When RbIrSe2 (P-3m1) is calculated with DFT (PBEsol), the volume per atom is 23.9 Å3/atom.